{"formula": "Ta4N3", "sg": "I4/mmm", "case": "aluminum hopping between interstitial positions, vacancy-ordered B1 superstructure", "xc": "PBEsol on r2SCAN geometries", "remark": "not checked against measurements", "migration barrier (within the (001) plane) [eV]": 3.26, "upper bound on the migration barrier (in all three dimensions) [eV]": 4.49, "solution energy at the highest saddle (against bulk Al) [eV]": 9.03}
{"formula": "ruthenium monoaluminide (RuAl)", "sg": "Pm-3m", "case": "vacancy-mediated migration of silicon, starting from Si_Ru + V_Ru, lowest-energy pair with Si moved to the Al site", "xc": "optB86b-vdW on r2SCAN geometries", "remark": "not checked against measurements; activation energies built on it missed their lab check", "migration barrier (in all three dimensions) [eV]": 2.03, "top of the highest hop in which the guest moves (above the lowest guest-vacancy pair) [eV]": 1.95}
{"formula": "diffusion of the pair of substitutional Si and a vacancy on Rh sites along the Σ5 (310)[001] symmetric tilt grain boundary in CsCl-type RhAl", "xc": "RPBE", "remark": "not checked against measurements", "migration barrier (along [001]) [eV]": 1.42}
{"formula": "Ni2Al3", "sg": "P-3m1", "case": "Sn migration by the vacancy mechanism, on Al's site, paired with a vacancy of Al", "xc": "optB86b-vdW on r2SCAN geometries", "remark": "not checked against measurements; an upper bound; activation energies built on it missed their lab check", "migration barrier (within the (001) plane) [eV]": 1.16, "upper bound on the migration barrier (in all three dimensions) [eV]": 1.65, "top of the highest hop in which the guest moves (above the lowest guest-vacancy pair) [eV]": 0.78}
{"formula": "trinickel silicide (Ni3Si)", "sg": "Pm-3m", "case": "vacancy-mediated migration of rhenium, replacing nickel, with a nickel-site vacancy as its partner", "xc": "PBEsol on r2SCAN geometries", "remark": "not checked against measurements; activation energies built on it missed their lab check", "migration barrier (in all three dimensions) [eV]": 1.16, "top of the highest hop in which the guest moves (above the lowest guest-vacancy pair) [eV]": 1.10}
{"formula": "IrAl", "sg": "Pm-3m", "case": "Re migration by the vacancy mechanism, on Ir's site, paired with a vacancy of Ir", "xc": "PBEsol on r2SCAN geometries", "remark": "not checked against measurements; an upper bound; activation energies built on it missed their lab check", "migration barrier (in all three dimensions) [eV]": 5.51, "top of the highest hop in which the guest moves (above the lowest guest-vacancy pair) [eV]": 5.20}
{"formula": "zirconium(IV) silicate (ZrSiO4)", "sg": "I4_1/amd", "case": "calcium hopping between interstitial positions, path: the lowest for long-range travel along one line, charge +2", "xc": "HSE06", "remark": "not checked against measurements", "migration barrier [eV]": 0.09, "migration volume (positive if pressure raises the barrier) [Å³]": -0.4, "slope of the migration barrier with tensile biaxial strain in the (001) plane [meV/%]": -8, "slope of the migration barrier with tensile strain under uniaxial stress along [100] [meV/%]": -4}
{"formula": "diffusion of the pair of substitutional As and a vacancy on Si sites along the (101) twin boundary in C54 TiSi2", "case": "axes ordered a < b < c", "xc": "RPBE", "remark": "not checked against measurements", "migration barrier (along [010]) [eV]": 1.76, "migration barrier (along [-101]) [eV]": 1.71, "migration barrier in the easiest direction minus the bulk's [eV]": 1.02, "migration barrier in the easiest direction minus the bulk's, plus the segregation energy [eV]": -0.11}
{"formula": "tantalum(III) nitride (TaN)", "sg": "P-62m", "case": "beryllium hopping between interstitial positions", "xc": "optB86b-vdW on r2SCAN geometries", "remark": "not checked against measurements", "migration barrier (along [001]) [eV]": 0.94, "migration barrier (in all three dimensions) [eV]": 2.04}
{"formula": "diffusion of the pair of substitutional Nb and a vacancy on Ni sites along the Σ5 (310)[001] symmetric tilt grain boundary in CsCl-type NiAl", "xc": "r2SCAN", "remark": "not checked against measurements; a lower path may exist", "migration barrier (along [001]) [eV]": 2.22, "migration barrier (along [1-30]) [eV]": 4.71, "migration barrier in the easiest direction minus the bulk's [eV]": -0.53, "migration barrier in the easiest direction minus the bulk's, plus the segregation energy [eV]": -2.90}
{"formula": "rhodium monosilicide (RhSi)", "sg": "Pnma", "case": "nickel hopping between interstitial positions, lattice parameters b < a < c", "xc": "r2SCAN", "remark": "not checked against measurements", "migration barrier (along [010]) [eV]": 1.67, "migration barrier (in all three dimensions) [eV]": 2.48, "solution energy at the highest saddle (against bulk Ni) [eV]": 2.98}
{"formula": "diffusion of the pair of substitutional O and a vacancy on N sites along the Σ17 (410)[001] symmetric tilt grain boundary in rock-salt TiN", "xc": "r2SCAN", "remark": "not checked against measurements", "migration barrier (along [001]) [eV]": 2.46, "migration barrier (along [1-40]) [eV]": 2.94, "migration barrier in the easiest direction minus the bulk's [eV]": -0.95, "migration barrier in the easiest direction minus the bulk's, plus the segregation energy [eV]": -1.23}
{"formula": "diffusion of the pair of substitutional As and a vacancy on Si sites along the (011) twin boundary in MnP-type NiSi", "xc": "r2SCAN", "remark": "not checked against measurements", "migration barrier (along [100]) [eV]": 1.44, "migration barrier (along [01-1]) [eV]": 1.44, "migration barrier in the easiest direction minus the bulk's [eV]": -0.05, "migration barrier in the easiest direction minus the bulk's, plus the segregation energy [eV]": -0.30}
{"formula": "zinc-blende carborundum", "case": "sulfur hopping between interstitial positions, path: the lowest for long-range travel, charge +2", "xc": "HSE06", "remark": "not checked against measurements", "migration barrier [eV]": 2.49, "migration volume (positive if pressure raises the barrier) [Å³]": -2.9, "slope of the migration barrier with tensile biaxial strain in the (001) plane (minimum over orientations) [meV/%]": -73, "slope of the migration barrier with tensile biaxial strain in the (001) plane (maximum over orientations) [meV/%]": 164, "slope of the migration barrier with tensile strain under uniaxial stress along [110] (minimum over orientations) [meV/%]": -98, "slope of the migration barrier with tensile strain under uniaxial stress along [110] (maximum over orientations) [meV/%]": 100}
{"formula": "molybdenum monocarbide (MoC)", "sg": "P-6m2", "case": "vacancy-mediated migration of iridium, replacing molybdenum, with a molybdenum-site vacancy as its partner", "xc": "PBEsol on r2SCAN geometries", "remark": "not checked against measurements; activation energies built on it missed their lab check", "migration barrier (along [001]) [eV]": 3.66, "upper bound on the migration barrier (in all three dimensions) [eV]": 4.05, "top of the highest hop in which the guest moves (above the lowest guest-vacancy pair) [eV]": 2.01}
{"formula": "niobium(IV) carbide (NbC)", "sg": "Fm-3m", "case": "vacancy-mediated migration of magnesium, replacing niobium, with a niobium-site vacancy as its partner", "xc": "r2SCAN", "remark": "not checked against measurements; activation energies built on it missed their lab check", "migration barrier (in all three dimensions) [eV]": 4.95, "top of the highest hop in which the guest moves (above the lowest guest-vacancy pair) [eV]": 2.75}